compound & case & theory & remark & ⁷¹Ga quadrupolar coupling constant C_Q [MHz] \\
\hline
a-GaZnO (Ga:Zn = 2:1) & Ga atom (bonded to 4 O; to 5 O without the defect; 2.18 Å from the defect) at an O vacancy holding one H (charge +1; as H on metal; the missing O was bonded to 2 Ga and 2 Zn; nearest metals Ga at 1.7 Å, Ga at 2.2 Å, Zn at 2.5 Å, Zn at 2.5 Å and Zn at 2.9 Å) & HSE06 on r2SCAN geometries & such values missed their lab check; a learned potential made the glass & 31.9 \\
amorphous In-Ga-Zn oxide (In:Ga:Zn = 2:3:1) & Ga atom (bonded to 4 O; to 5 O without the defect; 3.70 Å from the defect) at interstitial H (charge -1; as a hydroxyl; nearest metals Ga at 2.3 Å, Zn at 2.5 Å, Zn at 2.8 Å, Ga at 2.9 Å and In at 2.9 Å) & HSE06 on r2SCAN geometries & such values missed their lab check; a learned potential made the glass; it may ionize in a larger cell; metals trap two of the electrons, and in HSE06 such forms are almost never as stable as charge +1 & -25.9 \\